With r2SCAN meta-GGA, we obtain for CdGa4As4Se (space group R3m) a hole conductivity effective mass (directional harmonic mean) of 0.116 m0.
Calculations on SmNiSi (space group I41md) with HSE06 hybrid DFT yield a net magnetic moment μ of 1.71 μB per atom.
With r2SCAN+D3(BJ), we obtain for HgTeSe2 (space group C2/m) a formation energy of -0.12 eV atom⁻¹.
With DFT (PBEsol), we obtain for intermetallic IrGa4Al (space group I4/mcm) a compression modulus of 110 GPa.
Calculations on HfMn3Zn8 (space group P3m1) with DFT (PBEsol) yield a density ρ of 8.553 g/cm^3, an average nearest-neighbor distance of 2.551 angstrom, an a-axis length of 4.938 angstrom, a c of 7.965 angstrom and a mean bond length between the Mn site and its 16 nearest neighbours of 2.912 angstrom.
Calculations on Ni3Sn-type Ti3In with optB86b-vdW yield a D(E) averaged from about 0.2 eV below to about 0.2 eV above E_F of 1.008 states/eV per atom.
Calculations on intermetallic Ni6Ga2In (space group C2/m) (keeping the Ni6Ga2Al lattice) with HSE06 hybrid DFT yield a computed E_g of 0.00 eV.
With HSE06 hybrid DFT, we obtain for potassium tantalum niobium oxide (K4Ta3NbO12) (space group Im-3m) (-1% (111) biaxial strain) a computed direct band gap of 3.367 eV, a strain energy of 3.323 meV per atom and a mean in-plane normal stress in the tension-positive convention of -3.963 GPa.
Calculations on AgCuHgGeTe4 (space group I-4) (+1.6% uniaxial strain along [110]) with PET-OMAD-S (machine-learned potential) yield an atomic volume of 29.9 Å3/atom.
With r2SCAN meta-GGA, we obtain for Ir8Te5S7 (space group P1) (-1.2% (001) biaxial strain) an optical transition energy (median) of 2.495 eV, a strain energy of 5.689 meV per atom and a mean in-plane normal stress in the tension-positive convention of -4.035 GPa.
Calculations on hafnium zirconium titanium oxide (HfZrTi2O8) (space group P-42m) with SevenNet-l3i5 (machine-learned potential) yield a formation energy of -3.11 eV atom⁻¹.
Calculations on Ga2Al3PAs4 (space group Imm2) with r2SCAN meta-GGA yield an electron effective mass of 0.18 m0.